Relaxed structures from a DFT study of Cl on C's site at the Si core of the basal 90° Shockley partial in SiC (P63mc)

They can include metastable forms and reference structures, such as a clean host or a free molecule. Learned potentials proposed many of the starting structures, and made any amorphous part.

The defect in the dipole's cell (C447ClSi448, charge +2, net moment 1 μB), relaxed in r2SCAN:
896
Lattice="19.5527 -20.1928 -1.5565 17.7566 20.1928 1.5522 0 0 12.3107" pbc="T T T"
Si 8.973 -2.386 -0.185
C 8.888 -5.504 -0.063
C 17.589 -17.96 -0.007
Si 19.385 -17.338 -0.004
C 19.461 -15.447 -0.007
Si 15.958 -14.777 -0.006
Si 21.251 -14.823 -0.009
C 15.976 -12.895 -0.008
C 21.286 -12.922 -0.013
Si 14.211 -12.263 -0.01
Si 19.516 -12.286 -0.011
Si 24.854 -12.316 -0.02
C 14.205 -10.396 -0.012
C 19.52 -10.395 -0.012
C 24.864 -10.402 -0.016
Si 12.429 -9.784 -0.014
Si 17.742 -9.762 -0.011
Si 23.08 -9.765 -0.014
Si 28.432 -9.771 -0.017
C 12.41 -7.914 -0.019
C 17.717 -7.871 -0.011
C 23.068 -7.853 -0.012
C 28.439 -7.832 -0.012
Si 8.881 -7.351 -0.035
Si 14.168 -7.279 -0.013
Si 19.484 -7.243 -0.012
Si 24.846 -7.221 -0.015
Si 30.236 -7.22 -0.021
C 14.126 -5.404 -0.01
C 19.43 -5.353 -0.011
C 24.81 -5.305 -0.014
C 30.259 -5.293 -0.026
Si 10.642 -4.885 -0.02
Si 5.409 -4.813 -0.021
Si 15.869 -4.747 -0.009
Si 21.19 -4.712 -0.014
Si 26.586 -4.683 -0.019
Si 32.084 -4.692 -0.011
C 10.651 -3.055 -0.01
C 5.49 -2.927 -0.018
C 15.769 -2.856 -0.002
C 21.077 -2.816 -0.018
C 32.145 -2.776 -0.007
C 26.519 -2.722 0.03
Si 13.983 -2.253 0.001
Si 3.792 -2.239 0.013
Si 19.253 -2.199 -0.01
Si 24.597 -2.126 -0.009
Si 30.357 -2.111 -0.026
C 13.781 -0.366 0.025
C 19.049 -0.314 -0.005
C 36.014 -0.302 0.004
C 4.058 -0.347 0.074
Si 5.936 0.242 0.125
Si 11.988 0.229 0.07
Si 27.179 0.542 0.059
Si 9.405 0.203 1.201
C 8.071 -3.028 1.362
Si 25.136 0.504 1.368
C 8.969 2.095 1.413
C 20.239 -17.979 1.538
Si 16.756 -17.308 1.534
C 22.124 -15.466 1.531
C 16.817 -15.423 1.533
Si 23.925 -14.854 1.523
Si 18.597 -14.801 1.531
C 13.33 -12.87 1.531
C 18.627 -12.908 1.529
C 23.955 -12.941 1.521
Si 16.863 -12.272 1.529
Si 22.18 -12.299 1.526
C 11.549 -10.406 1.527
C 16.861 -10.393 1.527
C 22.189 -10.398 1.526
C 27.539 -10.411 1.521
Si 9.771 -9.803 1.523
Si 15.085 -9.77 1.528
Si 20.406 -9.764 1.528
Si 25.759 -9.766 1.523
C 9.763 -7.941 1.511
C 15.06 -7.89 1.525
C 20.386 -7.864 1.528
C 25.757 -7.836 1.526
Si 11.527 -7.321 1.525
Si 16.82 -7.254 1.528
Si 22.159 -7.235 1.527
Si 27.544 -7.208 1.53
C 6.255 -5.457 1.516
C 11.506 -5.462 1.528
C 16.768 -5.37 1.529
C 22.111 -5.337 1.527
C 27.543 -5.247 1.54
Si 8.028 -4.876 1.457
Si 13.238 -4.785 1.528
Si 18.519 -4.727 1.528
Si 23.876 -4.692 1.528
Si 29.404 -4.694 1.529
C 2.889 -2.872 1.543
C 13.164 -2.895 1.539
C 18.406 -2.834 1.53
C 23.766 -2.793 1.526
C 29.421 -2.77 1.532
Si 6.373 -2.359 1.527
Si 11.393 -2.31 1.525
Si 16.602 -2.216 1.538
Si 21.92 -2.181 1.526
Si 33.118 -2.173 1.534
C 21.694 -0.298 1.522
C 33.366 -0.274 1.522
Si 19.886 0.328 1.535
Si 35.182 0.343 1.536
Si 30.199 0.546 1.541
C 14.38 2.178 1.548
C 19.726 2.219 1.537
C 24.941 2.351 1.541
Si 5.188 2.795 1.545
Si 10.753 2.756 1.514
Si 16.15 2.822 1.543
Si 21.467 2.865 1.533
C 5.252 4.696 1.536
C 10.689 4.66 1.53
C 16.067 4.713 1.54
C 21.398 4.747 1.541
C 31.935 4.805 1.549
Si 7.059 5.304 1.508
Si 12.47 5.314 1.538
Si 17.836 5.356 1.539
Si 23.146 5.402 1.546
C 7.079 7.228 1.526
C 12.444 7.227 1.539
C 17.798 7.251 1.541
C 23.12 7.278 1.545
C 28.428 7.324 1.545
Si 10.655 7.849 1.536
Si 16.012 7.869 1.541
Si 21.34 7.887 1.542
Si 26.651 7.921 1.547
C 10.658 9.772 1.54
C 16.006 9.765 1.543
C 21.329 9.763 1.541
C 26.644 9.777 1.538
Si 14.23 10.4 1.543
Si 19.558 10.395 1.543
Si 24.866 10.385 1.539
C 14.25 12.31 1.547
C 19.572 12.286 1.545
C 24.865 12.25 1.535
Si 16.042 12.928 1.547
Si 21.348 12.898 1.542
C 21.389 14.779 1.544
Si 27.537 -2.551 1.562
C 11.153 -0.421 1.591
C 1.348 -0.317 1.556
C 16.387 -0.331 1.555
Si 3.159 0.302 1.571
Si 14.564 0.285 1.581
C 3.358 2.193 1.554
C 30.107 2.354 1.564
Si 31.91 2.943 1.552
Si 26.679 2.963 1.597
C 26.68 4.822 1.577
Si 28.431 5.467 1.551
C 16.095 14.825 1.552
Si 17.894 15.449 1.552
C 18.003 17.346 1.559
Si 16.259 17.995 1.558
C 6.746 -0.523 1.759
Cl 28.15 -0.323 2.134
C 8.277 -0.527 2.471
Si 8.807 -2.357 2.905
Si 8.88 -7.337 3.045
C 8.876 -5.479 3.02
Si 10.615 -4.83 3.049
Si 24.649 -2.134 3.041
C 24.442 -0.249 2.983
Si 22.554 0.358 3.034
Si 7.944 2.717 2.971
C 7.956 4.641 3.026
C 17.588 -17.96 3.075
Si 19.383 -17.337 3.076
C 19.459 -15.446 3.071
Si 15.967 -14.765 3.074
Si 21.249 -14.822 3.069
C 15.983 -12.888 3.07
C 21.285 -12.921 3.066
Si 14.214 -12.265 3.073
Si 19.515 -12.286 3.068
Si 24.856 -12.318 3.058
C 14.207 -10.398 3.068
C 19.519 -10.395 3.067
C 24.865 -10.403 3.062
Si 12.432 -9.788 3.065
Si 17.741 -9.763 3.068
Si 23.08 -9.766 3.065
Si 28.432 -9.77 3.062
C 12.416 -7.923 3.059
C 17.716 -7.873 3.067
C 23.068 -7.854 3.066
C 28.44 -7.831 3.07
Si 14.17 -7.28 3.063
Si 19.483 -7.244 3.067
Si 24.846 -7.223 3.068
Si 30.236 -7.219 3.076
C 14.129 -5.405 3.063
C 19.429 -5.354 3.067
C 24.811 -5.311 3.068
C 30.261 -5.291 3.087
Si 5.409 -4.818 3.065
Si 15.868 -4.745 3.068
Si 21.189 -4.714 3.066
Si 26.587 -4.687 3.111
Si 32.092 -4.699 3.078
C 5.496 -2.941 3.074
C 10.573 -2.936 3.055
C 15.765 -2.853 3.074
C 21.072 -2.82 3.064
C 32.168 -2.791 3.083
C 26.536 -2.742 3.104
Si 3.787 -2.249 3.083
Si 13.974 -2.246 3.083
Si 19.252 -2.201 3.069
Si 30.403 -2.115 3.089
C 3.974 -0.351 3.113
C 13.695 -0.365 3.137
C 19.042 -0.317 3.066
C 36.009 -0.3 3.084
C 30.825 -0.214 3.064
Si 5.769 0.239 3.148
Si 0.517 0.323 3.099
Si 17.239 0.312 3.081
Si 32.613 0.383 3.085
C 6.071 2.13 3.068
C 11.662 2.12 3.085
C 17.069 2.204 3.078
C 22.361 2.242 3.071
C 32.73 2.273 3.088
Si 2.497 2.831 3.096
Si 13.451 2.782 3.087
Si 18.821 2.844 3.073
Si 24.075 2.921 3.085
Si 29.311 3.041 3.123
C 13.377 4.682 3.078
C 18.741 4.73 3.077
C 24.037 4.791 3.092
C 29.312 4.871 3.092
Si 9.76 5.276 3.064
Si 15.156 5.335 3.08
Si 20.498 5.374 3.077
Si 25.782 5.448 3.099
Si 31.086 5.46 3.091
C 9.759 7.207 3.074
C 15.122 7.239 3.08
C 20.463 7.261 3.08
C 25.772 7.309 3.087
Si 7.979 7.856 3.068
Si 13.333 7.858 3.08
Si 18.682 7.878 3.079
Si 23.993 7.905 3.082
Si 29.313 7.929 3.084
C 13.332 9.768 3.082
C 18.672 9.765 3.081
C 23.983 9.769 3.078
Si 11.554 10.413 3.08
Si 16.899 10.398 3.082
Si 22.21 10.391 3.08
C 11.567 12.343 3.084
C 16.918 12.298 3.085
C 22.216 12.269 3.08
Si 13.368 12.948 3.084
Si 18.701 12.917 3.085
Si 23.989 12.869 3.073
C 18.753 14.807 3.088
C 13.408 14.856 3.087
Si 20.541 15.426 3.086
Si 15.225 15.466 3.09
C 15.323 17.369 3.094
Si 18.915 17.979 3.098
Si 11.817 0.22 3.186
C 27.559 2.393 3.192
Si 27.925 0.782 3.988
Si 8.34 0.213 4.293
C 8.057 -3.007 4.496
C 8.797 2.081 4.503
C 20.238 -17.978 4.613
C 22.124 -15.465 4.606
C 16.814 -15.429 4.612
Si 23.924 -14.852 4.598
Si 18.595 -14.805 4.612
C 13.324 -12.882 4.61
C 18.626 -12.91 4.608
C 23.955 -12.94 4.597
Si 16.862 -12.274 4.61
Si 22.18 -12.298 4.603
C 11.55 -10.405 4.604
C 16.86 -10.394 4.608
C 22.189 -10.398 4.604
C 27.539 -10.413 4.598
Si 9.772 -9.803 4.598
Si 15.085 -9.768 4.607
Si 20.407 -9.763 4.606
Si 25.759 -9.765 4.602
C 9.764 -7.943 4.583
C 15.059 -7.888 4.604
C 20.388 -7.862 4.606
C 25.757 -7.838 4.606
Si 11.526 -7.319 4.589
Si 16.82 -7.254 4.606
Si 22.162 -7.231 4.606
Si 27.542 -7.202 4.617
C 6.256 -5.463 4.598
C 11.504 -5.457 4.581
C 16.766 -5.37 4.607
C 22.116 -5.331 4.605
C 27.534 -5.263 4.632
Si 8.019 -4.867 4.556
Si 13.244 -4.796 4.602
Si 18.518 -4.727 4.606
Si 23.886 -4.681 4.608
Si 29.338 -4.618 4.615
C 2.891 -2.866 4.623
C 13.178 -2.917 4.611
C 18.404 -2.835 4.607
C 23.798 -2.774 4.594
C 29.335 -2.62 4.616
Si 11.412 -2.363 4.625
Si 6.377 -2.299 4.609
Si 16.603 -2.216 4.613
Si 21.933 -2.176 4.596
Si 33.135 -2.175 4.62
C 1.363 -0.317 4.647
C 16.399 -0.331 4.618
C 21.693 -0.295 4.566
C 33.381 -0.279 4.628
Si 14.589 0.288 4.637
Si 19.883 0.328 4.592
Si 35.185 0.342 4.629
Si 25.09 0.39 4.604
Si 30.083 0.578 4.584
C 3.372 2.188 4.638
C 14.396 2.181 4.62
C 19.72 2.219 4.609
C 24.958 2.288 4.628
C 30.186 2.425 4.644
Si 10.683 2.683 4.598
Si 5.208 2.78 4.629
Si 16.158 2.825 4.617
Si 21.458 2.865 4.608
Si 31.935 2.969 4.637
C 10.656 4.619 4.609
C 5.259 4.686 4.616
C 16.071 4.714 4.616
C 21.394 4.749 4.614
C 31.957 4.828 4.627
Si 7.067 5.291 4.588
Si 12.453 5.294 4.615
Si 17.838 5.357 4.616
Si 23.138 5.416 4.619
Si 28.43 5.468 4.64
C 7.081 7.22 4.603
C 12.436 7.216 4.617
C 17.799 7.252 4.618
C 23.116 7.288 4.62
C 28.428 7.325 4.626
Si 10.653 7.85 4.614
Si 16.013 7.87 4.618
Si 21.338 7.891 4.618
Si 26.65 7.921 4.625
C 10.657 9.772 4.618
C 16.007 9.766 4.62
C 21.327 9.766 4.619
C 26.643 9.777 4.615
Si 14.231 10.402 4.62
Si 19.556 10.396 4.62
Si 24.866 10.387 4.616
C 14.25 12.313 4.623
C 19.57 12.286 4.623
C 24.866 12.255 4.612
Si 16.042 12.929 4.624
Si 21.346 12.898 4.62
C 16.095 14.826 4.627
C 21.388 14.778 4.622
Si 17.895 15.45 4.628
C 18.004 17.349 4.635
Si 16.258 17.995 4.635
Si 27.384 -2.086 4.689
C 6.594 -0.403 4.689
Si 3.186 0.297 4.671
Si 26.641 3.027 4.694
C 26.662 4.859 4.654
C 11.022 -0.534 4.835
C 26.839 -0.265 4.91
C 9.481 -0.555 5.513
Si 8.973 -2.386 5.97
C 19.461 -15.448 6.15
Si 15.948 -14.787 6.149
Si 21.251 -14.824 6.147
C 15.972 -12.901 6.146
C 21.286 -12.922 6.144
Si 14.209 -12.267 6.147
Si 19.516 -12.287 6.146
Si 24.854 -12.316 6.136
C 14.205 -10.397 6.144
C 19.52 -10.396 6.145
C 24.864 -10.403 6.14
Si 12.429 -9.784 6.143
Si 17.742 -9.763 6.145
Si 23.082 -9.762 6.143
Si 28.434 -9.772 6.139
C 12.41 -7.913 6.136
C 17.717 -7.872 6.145
C 23.072 -7.85 6.144
C 28.443 -7.841 6.146
Si 8.881 -7.351 6.12
Si 14.168 -7.278 6.143
Si 19.484 -7.242 6.145
Si 24.851 -7.211 6.145
Si 30.235 -7.215 6.139
C 8.888 -5.504 6.092
C 14.126 -5.404 6.145
C 19.429 -5.352 6.144
C 24.822 -5.296 6.148
C 30.26 -5.29 6.135
Si 10.642 -4.885 6.136
Si 5.409 -4.813 6.135
Si 15.869 -4.746 6.147
Si 21.189 -4.711 6.142
Si 32.086 -4.695 6.147
C 10.651 -3.055 6.145
C 5.49 -2.927 6.137
C 21.074 -2.815 6.135
C 32.169 -2.786 6.146
Si 19.252 -2.198 6.143
Si 30.392 -2.114 6.145
C 19.045 -0.313 6.141
C 24.215 -0.262 6.101
C 30.708 -0.222 6.129
Si 22.467 0.35 6.123
C 11.688 2.121 6.14
C 22.339 2.245 6.145
Si 7.956 2.721 6.091
C 7.96 4.644 6.125
Si 9.761 5.28 6.144
Si 7.979 7.856 6.146
C 17.591 -17.963 6.152
Si 19.384 -17.339 6.153
Si 26.608 -4.639 6.19
C 15.769 -2.856 6.152
C 26.558 -2.706 6.243
Si 13.983 -2.253 6.156
Si 3.792 -2.239 6.168
Si 24.624 -2.123 6.163
C 13.782 -0.365 6.18
C 4.057 -0.347 6.23
C 36.018 -0.303 6.163
Si 11.988 0.229 6.225
Si 0.51 0.324 6.175
Si 17.231 0.312 6.159
Si 32.546 0.378 6.158
C 6.102 2.139 6.185
C 17.065 2.204 6.158
C 27.519 2.335 6.212
C 32.721 2.263 6.17
Si 2.494 2.834 6.171
Si 13.464 2.794 6.151
Si 18.819 2.842 6.152
Si 24.05 2.941 6.151
Si 34.504 2.877 6.17
Si 29.28 2.967 6.196
C 13.382 4.688 6.154
C 18.74 4.729 6.155
C 24.026 4.805 6.154
C 29.295 4.829 6.175
Si 15.159 5.338 6.154
Si 20.497 5.374 6.155
Si 31.072 5.439 6.168
Si 25.773 5.461 6.185
C 9.76 7.209 6.151
C 15.124 7.24 6.156
C 20.463 7.261 6.157
C 25.767 7.318 6.168
Si 13.335 7.857 6.155
Si 18.682 7.878 6.158
Si 23.989 7.909 6.161
Si 29.312 7.931 6.163
C 13.334 9.765 6.157
C 18.672 9.765 6.159
C 23.982 9.771 6.156
Si 11.557 10.408 6.158
Si 16.898 10.398 6.16
Si 22.209 10.392 6.158
C 11.574 12.331 6.162
C 16.917 12.298 6.162
C 22.216 12.27 6.158
Si 13.371 12.945 6.164
Si 18.7 12.918 6.162
Si 23.99 12.867 6.153
C 13.417 14.85 6.168
C 18.753 14.809 6.166
Si 20.541 15.429 6.164
Si 15.229 15.464 6.168
C 15.334 17.365 6.173
Si 18.917 17.979 6.178
Si 5.936 0.242 6.28
Si 27.123 0.522 6.615
Si 9.405 0.204 7.356
C 8.071 -3.028 7.518
Si 8.028 -4.876 7.612
Si 25.025 0.535 7.576
C 8.969 2.095 7.568
C 20.239 -17.98 7.695
C 22.124 -15.467 7.687
C 16.811 -15.43 7.687
Si 23.925 -14.854 7.678
Si 18.592 -14.805 7.686
C 13.327 -12.878 7.686
C 18.625 -12.911 7.684
C 23.955 -12.942 7.676
Si 16.86 -12.276 7.684
Si 22.181 -12.298 7.681
C 11.549 -10.407 7.682
C 16.86 -10.396 7.683
C 22.19 -10.397 7.681
C 27.539 -10.414 7.676
Si 9.771 -9.803 7.679
Si 15.084 -9.771 7.683
Si 20.407 -9.764 7.683
Si 25.759 -9.764 7.679
C 9.763 -7.941 7.667
C 15.06 -7.891 7.681
C 20.387 -7.864 7.683
C 25.76 -7.838 7.682
Si 11.527 -7.321 7.681
Si 16.82 -7.254 7.683
Si 22.16 -7.232 7.682
Si 27.547 -7.203 7.687
C 6.255 -5.457 7.671
C 11.506 -5.462 7.684
C 16.767 -5.37 7.685
C 22.11 -5.335 7.681
C 27.556 -5.28 7.697
Si 13.238 -4.784 7.683
Si 18.518 -4.726 7.683
Si 23.878 -4.687 7.681
Si 29.384 -4.665 7.688
C 2.889 -2.872 7.699
C 13.165 -2.895 7.695
C 18.405 -2.833 7.684
C 23.759 -2.792 7.678
C 29.457 -2.763 7.693
Si 6.372 -2.359 7.682
Si 11.393 -2.31 7.68
Si 16.602 -2.215 7.693
Si 21.917 -2.178 7.678
Si 33.127 -2.175 7.694
C 11.154 -0.421 7.746
C 1.349 -0.318 7.713
C 16.387 -0.33 7.709
C 21.662 -0.297 7.67
C 33.377 -0.281 7.685
Si 3.159 0.302 7.727
Si 14.565 0.286 7.735
Si 19.87 0.328 7.685
Si 35.18 0.339 7.696
Si 29.95 0.4 7.698
C 3.358 2.193 7.71
C 14.381 2.178 7.703
C 19.717 2.22 7.691
C 30.094 2.291 7.721
C 24.902 2.391 7.699
Si 5.188 2.795 7.701
Si 10.753 2.756 7.67
Si 16.15 2.822 7.697
Si 21.456 2.868 7.689
Si 31.874 2.904 7.709
C 5.252 4.696 7.692
C 10.689 4.659 7.685
C 16.068 4.713 7.695
C 21.393 4.749 7.695
C 26.665 4.849 7.722
C 31.927 4.785 7.704
Si 7.059 5.304 7.663
Si 12.47 5.314 7.693
Si 17.836 5.355 7.694
Si 23.139 5.409 7.702
Si 28.426 5.47 7.708
C 7.079 7.227 7.681
C 12.445 7.226 7.695
C 17.798 7.251 7.696
C 23.117 7.284 7.7
C 28.426 7.328 7.7
Si 10.656 7.849 7.692
Si 16.013 7.869 7.697
Si 21.338 7.889 7.697
Si 26.65 7.925 7.704
C 10.659 9.77 7.696
C 16.007 9.765 7.698
C 21.328 9.765 7.697
C 26.643 9.78 7.694
Si 14.23 10.4 7.698
Si 19.557 10.396 7.698
Si 24.865 10.386 7.695
C 14.25 12.31 7.702
C 19.571 12.287 7.7
C 24.864 12.251 7.69
Si 16.042 12.928 7.703
Si 21.347 12.899 7.698
C 16.095 14.824 7.707
C 21.388 14.78 7.699
Si 17.895 15.448 7.707
C 18.005 17.346 7.714
Si 16.262 17.994 7.714
Si 27.66 -2.112 7.753
Si 26.651 3.001 7.75
C 6.746 -0.523 7.914
C 28.187 -0.254 7.874
C 8.277 -0.527 8.627
Si 8.807 -2.357 9.061
C 24.326 -0.251 9.13
Si 7.945 2.717 9.127
C 17.582 -17.962 9.228
Si 19.379 -17.338 9.229
C 19.457 -15.447 9.225
Si 15.957 -14.775 9.225
Si 21.248 -14.823 9.223
C 15.979 -12.894 9.225
C 21.284 -12.921 9.22
Si 14.212 -12.268 9.225
Si 19.514 -12.287 9.222
Si 24.856 -12.318 9.213
C 14.207 -10.4 9.223
C 19.519 -10.396 9.222
C 24.866 -10.404 9.217
Si 12.432 -9.789 9.22
Si 17.741 -9.764 9.222
Si 23.082 -9.763 9.22
Si 28.434 -9.771 9.217
C 12.416 -7.924 9.215
C 17.716 -7.873 9.222
C 23.071 -7.85 9.22
C 28.442 -7.839 9.225
Si 8.881 -7.338 9.201
Si 14.17 -7.28 9.218
Si 19.483 -7.243 9.222
Si 24.851 -7.212 9.218
Si 30.234 -7.215 9.23
C 8.876 -5.479 9.175
C 14.129 -5.405 9.218
C 19.427 -5.354 9.222
C 24.822 -5.299 9.217
C 30.26 -5.29 9.24
Si 5.409 -4.819 9.221
Si 10.615 -4.829 9.204
Si 15.868 -4.744 9.224
Si 21.187 -4.713 9.219
Si 32.089 -4.699 9.232
Si 26.608 -4.64 9.212
C 5.496 -2.941 9.229
C 10.573 -2.936 9.21
C 15.766 -2.852 9.23
C 21.068 -2.819 9.218
C 32.179 -2.8 9.241
C 26.555 -2.711 9.208
Si 3.787 -2.249 9.238
Si 13.974 -2.246 9.238
Si 19.25 -2.199 9.224
Si 24.653 -2.129 9.183
Si 30.414 -2.11 9.23
C 19.037 -0.315 9.224
C 36.009 -0.302 9.244
C 30.814 -0.242 9.205
Si 17.237 0.312 9.238
Si 22.503 0.356 9.189
Si 32.566 0.367 9.225
C 6.072 2.13 9.224
C 11.662 2.12 9.24
C 17.067 2.205 9.234
C 22.344 2.245 9.228
C 32.718 2.258 9.242
Si 13.452 2.782 9.243
Si 18.819 2.844 9.231
Si 24.054 2.939 9.246
Si 34.498 2.876 9.239
Si 29.282 3.009 9.248
C 7.956 4.641 9.181
C 13.377 4.681 9.234
C 18.74 4.73 9.233
C 29.304 4.855 9.24
Si 9.761 5.276 9.219
Si 15.156 5.335 9.235
Si 20.497 5.375 9.235
Si 31.076 5.446 9.241
C 9.759 7.206 9.229
C 15.123 7.239 9.235
C 20.463 7.262 9.236
C 25.769 7.313 9.244
Si 7.979 7.856 9.224
Si 13.334 7.858 9.236
Si 18.682 7.878 9.235
Si 23.991 7.907 9.24
Si 29.312 7.927 9.239
C 13.332 9.767 9.238
C 18.672 9.765 9.237
C 23.982 9.77 9.234
Si 11.554 10.413 9.236
Si 16.899 10.398 9.238
Si 22.209 10.391 9.235
C 11.568 12.343 9.24
C 16.918 12.298 9.241
C 22.216 12.27 9.236
Si 13.368 12.947 9.241
Si 18.7 12.917 9.24
Si 23.989 12.869 9.229
C 18.753 14.807 9.244
C 13.411 14.851 9.244
Si 20.54 15.426 9.241
Si 15.226 15.465 9.246
C 3.974 -0.351 9.269
C 13.696 -0.365 9.293
Si 5.769 0.239 9.303
Si 11.818 0.22 9.341
Si 0.515 0.322 9.257
C 27.531 2.382 9.283
Si 2.497 2.83 9.252
C 24.027 4.804 9.251
Si 25.777 5.453 9.257
C 15.33 17.365 9.25
Si 18.915 17.978 9.254
Si 27.857 0.565 9.535
Si 8.34 0.213 10.448
C 9.764 -7.944 10.739
Si 11.526 -7.319 10.744
C 11.505 -5.457 10.737
Si 8.019 -4.867 10.711
Si 23.884 -4.682 10.748
C 8.057 -3.007 10.651
C 23.791 -2.777 10.74
Si 21.927 -2.176 10.749
C 21.679 -0.296 10.734
Si 25.05 0.387 10.692
Si 29.933 0.546 10.653
C 8.797 2.081 10.658
Si 7.067 5.291 10.743
C 20.237 -17.978 10.767
C 22.123 -15.465 10.761
C 16.811 -15.428 10.766
Si 23.924 -14.852 10.753
Si 18.594 -14.804 10.765
C 13.325 -12.881 10.764
C 18.626 -12.911 10.762
C 23.955 -12.94 10.752
Si 16.862 -12.274 10.763
Si 22.18 -12.298 10.757
C 11.55 -10.407 10.759
C 16.86 -10.394 10.762
C 22.189 -10.398 10.758
C 27.538 -10.413 10.753
Si 9.772 -9.805 10.753
Si 15.085 -9.768 10.76
Si 20.407 -9.763 10.76
Si 25.758 -9.765 10.755
C 15.06 -7.888 10.759
C 20.388 -7.862 10.76
C 25.757 -7.838 10.758
Si 16.82 -7.254 10.76
Si 22.161 -7.231 10.758
Si 27.541 -7.201 10.758
C 6.256 -5.463 10.753
C 16.767 -5.37 10.762
C 22.115 -5.332 10.758
C 27.53 -5.261 10.763
Si 13.244 -4.796 10.757
Si 18.518 -4.727 10.762
Si 29.334 -4.615 10.759
C 2.891 -2.866 10.779
C 13.179 -2.917 10.766
C 18.405 -2.834 10.764
C 29.322 -2.62 10.761
Si 11.412 -2.363 10.78
Si 6.377 -2.299 10.765
Si 16.603 -2.216 10.769
Si 33.127 -2.176 10.771
Si 27.365 -2.072 10.778
C 6.594 -0.403 10.845
C 1.364 -0.318 10.803
C 16.4 -0.331 10.777
C 26.789 -0.259 10.753
C 33.364 -0.281 10.775
Si 3.186 0.297 10.827
Si 14.59 0.288 10.794
Si 19.876 0.328 10.756
Si 35.174 0.342 10.781
C 3.373 2.188 10.793
C 14.396 2.181 10.777
C 19.717 2.219 10.769
C 24.954 2.283 10.768
C 30.146 2.39 10.779
Si 10.683 2.683 10.753
Si 5.208 2.78 10.785
Si 16.158 2.825 10.774
Si 21.457 2.866 10.769
Si 31.901 2.945 10.775
Si 26.66 2.988 10.803
C 10.656 4.619 10.764
C 5.259 4.686 10.772
C 16.072 4.714 10.773
C 21.394 4.749 10.774
C 26.663 4.839 10.796
C 31.944 4.812 10.779
Si 12.453 5.294 10.77
Si 17.838 5.357 10.773
Si 23.139 5.416 10.782
Si 28.427 5.459 10.785
C 7.081 7.22 10.759
C 12.437 7.215 10.772
C 17.799 7.251 10.774
C 23.116 7.288 10.779
C 28.427 7.32 10.78
Si 10.654 7.849 10.768
Si 16.014 7.87 10.774
Si 21.338 7.89 10.776
Si 26.65 7.917 10.782
C 10.658 9.77 10.773
C 16.007 9.766 10.776
C 21.327 9.766 10.775
C 26.643 9.774 10.772
Si 14.231 10.402 10.776
Si 19.557 10.396 10.776
Si 24.867 10.386 10.772
C 14.25 12.312 10.779
C 19.57 12.286 10.778
C 24.866 12.254 10.767
Si 16.042 12.929 10.78
Si 21.346 12.897 10.776
C 16.095 14.825 10.784
C 21.388 14.778 10.778
Si 17.894 15.45 10.784
C 18.004 17.349 10.793
Si 16.258 17.994 10.792
C 11.023 -0.534 10.99
C 9.481 -0.555 11.668
C 24.241 -0.267 12.241
Si 7.956 2.721 12.246
C 30.633 -0.21 12.269
Si 0.509 0.324 12.329
Si 17.233 0.311 12.319
Si 22.483 0.349 12.279
Si 32.544 0.386 12.291
C 6.102 2.139 12.34
C 11.688 2.121 12.296
C 17.066 2.204 12.315
C 22.352 2.242 12.303
C 32.709 2.268 12.319
Si 2.494 2.834 12.325
Si 13.463 2.794 12.307
Si 18.82 2.841 12.311
Si 24.072 2.926 12.303
Si 34.502 2.879 12.318
Si 29.278 2.976 12.308
C 7.96 4.644 12.281
C 13.382 4.688 12.309
C 18.74 4.728 12.312
C 24.034 4.792 12.313
C 29.3 4.832 12.326
Si 9.761 5.28 12.299
Si 15.159 5.338 12.31
Si 20.498 5.373 12.313
Si 25.786 5.437 12.337
Si 31.072 5.442 12.315
C 9.76 7.209 12.306
C 15.124 7.24 12.312
C 20.463 7.26 12.314
C 25.773 7.302 12.325
Si 7.979 7.856 12.301
Si 13.335 7.857 12.31
Si 18.682 7.878 12.314
Si 23.994 7.902 12.318
Si 29.312 7.928 12.316
C 13.334 9.765 12.313
C 18.672 9.765 12.315
C 23.984 9.767 12.312
Si 11.557 10.408 12.312
Si 16.899 10.398 12.315
Si 22.211 10.389 12.313
C 11.574 12.33 12.316
C 16.918 12.298 12.318
C 22.217 12.268 12.313
Si 13.371 12.945 12.32
Si 18.701 12.917 12.318
Si 23.99 12.866 12.308
C 18.753 14.808 12.321
C 13.415 14.85 12.325
Si 20.541 15.429 12.32
Si 15.228 15.465 12.324
C 15.33 17.366 12.332
Si 18.917 17.979 12.334
C 27.53 2.367 12.352
